With BEEF-vdW on rev-vdW-DF2 geometries, we obtain for an ordered monolayer of the alcohol C18H38O (R-OH → RO* + H*, R = octadecyl, H* on a surface anion) on bare tetragonal SrTiO3(001), SrO-ended (4.95 molecules per nm², 3 per cell) (remark: not checked against measurements) a reaction energy per molecule (from the uncoated surface and the gas, negative if favourable) of -2.20 eV.